First-principles data

## C-doped Σ9 (114)[1-10] symmetric tilt grain boundary in bcc Mo, at interstitial sites, 1.19 atoms nm⁻² of solute
r²SCAN results
closest C-Mo approach: 2.15 Å
Bader charge on the carbon solute: -1.54 e
increase in normal expansion over the pure, solute-free grain boundary: 0.05 Å